Simulation summary

GaAl4Sb5 [I-4], neutral Cu interstitial, 30-atom cell by B3LYP (remark: doubtful) → net spin moment of the cell 0.500 μB, largest spin moment on one atom 0.085 μB
K₂PdO₂ [Cmc2₁, no. 36], neutral point defect Liᵢ, 30 atoms/cell by MS-B86bl → net spin moment of the cell 1 μB, largest spin moment on one atom 0.643 μB